Calculated properties

rev-vdW-DF2 gives the reaction HfNCl2* → HfCl2* + N* on Hf/N-terminated HfN(100) a Hf-N separation at the saddle point for the dissociating bond of 2.84 Å, a magnitude of the TS imaginary frequency with the slab atoms held fixed of 90 cm⁻¹, a net Bader charge of the adsorbate at the transition state of -1.42 e and a zero-point energy correction to the forward activation energy of -0.04 eV.